In₃CrO₆ (#148) was studied in r2SCAN+U, where its crystal density equals 6.68 g cm⁻³ and its signed distance to the hull of all other phases (positive above) equals 13 meV per atom.